PBEsol run on hexagonal SrNiO3 (P63/mmc), +3% uniaxial strain along [1-100], other dimensions held finished: ΔE vs. the undeformed cell = 5.569 meV/atom, uniaxial tensile stress (negative in compression) = 4.863 GPa
r2SCAN run on double perovskite Ba2MgWO6 (Fm-3m, no. 225) finished: VRH shear modulus G = 82.72 GPa, E_VRH = 206.5 GPa, Poisson's ratio ν_H in the Hill approximation = 0.248, aggregate compressional wave velocity V_P = 5.860 km/s, polycrystalline shear wave velocity = 3.391 km/s
PBEsol run on ScCo2C (P6222), at 5 GPa finished: density of electronic states g(E) within roughly 0.4 eV on either side of the Fermi level = 0.843 states/eV per atom
r2SCAN0 run on Cd3Ga3Si2SbO14 (P321, no. 150) finished: theoretical E_g^dir = 5.172 eV, median ħω of optical transitions = 13.12 eV
r2SCAN+D3(BJ) run on C9H5N (P-1, no. 2), pressure: 0.5 GPa finished: longest N–X distance (X = first-shell neighbor) = 1.337 Å, volume strain ε_V = -4.405 %
SevenNet-0 (machine-learned potential) run on Ag4Cu3Al (I4/mmm, no. 139), +3.6% axial strain in the [001] direction finished: volume = 15 Å³ per atom
HSE06 run on SrMnZn3 (Pm-3m) (remark: not the ground state) finished: volume = 25 Å³ per atom
HSE06+BSE run on ScTlF6 (R-3), on the lattice of InTlF6 finished: lowest direct exciton binding energy = 1.876 eV, E_X (lowest bright state) = 4.429 eV, index of refraction at 589 nm (excitons included) = 1.685
PET-MAD-S 1.6 (machine-learned potential) run on MgCu7S5Se3 (P3m1), +1.5% biaxial strain in the (0001) plane finished: volume = 19 Å³ per atom
GW (G0W0@r2SCAN) run on alpha-Zn3P2 (P42/nmc), -3% biaxial strain in the (001) plane, other dimensions held finished: theoretical E_gap = 0.9 eV [experiment: unstrained Zn3P2 (P42/nmc): band gap = 1.5 eV]
SG4 run on Ba2Cu2PBiO (Cm) finished: density of electronic states g(E) within roughly 0.2 eV on either side of the Fermi level = 0.629 states/eV per atom
r2SCAN run on BaIrSiO6 (P312, no. 149) finished: density ρ = 6.018 g cm⁻³, average nearest-neighbor distance = 1.908 Å, lattice constant a = 4.992 Å, c-axis lattice parameter = 5.799 Å, average distance from the Si site to its 6 nearest neighbors = 1.794 Å